Calculated properties

According to HSE06, near-interfacial V_O defect with one S atom added, a-HfO2 on a-InGaZn4O7 (in the amorphous InGaZn4O7, 0.6 Å away from interface 1) (remark: one site in one model; a nearby site is lower; a lower state of another sort isn't counted; includes a wider rearrangement of the stack; a lower structure may be missing; the passivant doesn't stay bonded at the defect; an unsure charge correction; not checked against measurements) has a passivation reaction energy with bulk orthorhombic S8 as atom reservoir (exothermic if negative), Fermi level at midgap of amorphous InGaZn4O7 of -2.76 eV and a passivation reaction energy (negative if exothermic) from H2S, releasing H2, Fermi level at mid-gap of amorphous InGaZn4O7 of -2.33 eV.
At the r2SCAN level, an O vacancy with added S near the interface of amorphous SiO2 on amorphous InGaZnO4 (3.3 Å into the amorphous InGaZnO4 from interface 1) (remark: one site in one model; includes a wider rearrangement of the stack; a lower structure may be missing; the passivant doesn't stay bonded at the defect; an unsure charge correction; not checked against measurements) shows a passivation reaction energy with bulk orthorhombic S8 as atom reservoir (exothermic if negative), Fermi level at midgap of amorphous InGaZnO4 of -2.81 eV and a passivation reaction energy (negative if exothermic) from H2S, releasing H2, Fermi level at mid-gap of amorphous InGaZnO4 of -2.53 eV.